Task: estimate the rev-vdW-DF2 result for Mo-site Ag in free-standing 2H-MoS2 single layer (remark: not checked against measurements).
Answer: neutral formation energy relative to fcc Ag and bcc Mo 6.77 eV

Task: estimate the hybrid DFT (HSE06) result for divacancy formed by removing one Mo atom and an adjacent Se atom from a freestanding 2H-MoSe2 monolayer (remark: not checked against measurements).
Answer: formation energy when neutral (from bcc Mo and solid Se) 7.46 eV, formation energy at q = 0 under molybdenum-rich conditions 6.30 eV and formation energy at q = 0 under selenium-rich conditions 5.15 eV

Task: estimate the hybrid DFT (HSE06) result for Zr_W + H adatom pair in a suspended 2H-WS2 monolayer (remark: the same atoms are lower as another defect; a lower bound, as the guest's own compounds aren't counted; not checked against measurements).
Answer: formation energy in the neutral charge state (W-rich limit, μ_Zr from hcp Zr, μ_H from H2 gas) -0.17 eV and formation energy in the neutral charge state (S-rich limit, μ_Zr from hcp Zr, μ_H from H2 gas) -2.92 eV

Task: estimate the rev-vdW-DF2 result for nitrogen occupying one selenium site in a single layer of 2H-WSe2 in vacuum with both in-plane lattice constants expanded by 2% (remark: a lower bound, as the guest's own compounds aren't counted; not checked against measurements).
Answer: formation energy in charge state 0, W-rich conditions, with N in equilibrium with N2 gas 0.48 eV and formation energy in charge state 0, Se-rich conditions, with N in equilibrium with N2 gas 1.21 eV

Task: estimate the hybrid DFT (HSE06) result for a vacancy of Ga in free-standing monolayer GaS (remark: not checked against measurements).
Answer: neutral defect formation energy relative to bulk Ga 3.58 eV, formation energy at q = 0 under gallium-rich conditions 3.58 eV and formation energy at q = 0 under sulfur-rich conditions 2.03 eV

Task: estimate the hybrid DFT (HSE06) result for Sn adatom on free-standing monolayer h-BN (remark: not checked against measurements).
Answer: E_f (q = 0) vs. α-Sn 2.92 eV

Task: estimate the r2SCAN+rVV10 result for Te-site Cu in free-standing 2H-MoTe2 single layer (remark: not checked against measurements).
Answer: formation energy when neutral (from fcc Cu and solid Te) 3.00 eV